formula & symmetry & system & functional & average distance from the dopant site to its 15 nearest neighbors [Å] & change in average atomic volume [%] \\
\hline
φ-AgIn2 & I4/mcm & Ru substituting for In, 25% Ru & DFT (r2SCAN) & 3.291 & -13.17 \\